First-principles data

Q: What does r2SCAN+rVV10 give for the thallium gallium tin selenide TlGaSnSe3 (space group Cmcm)?
A: The closest Ga–Se contact distance is 2.38 angstrom, the closest Sn–Se contact distance is 2.97 angstrom and the closest Tl–Se contact distance is 3.32 angstrom.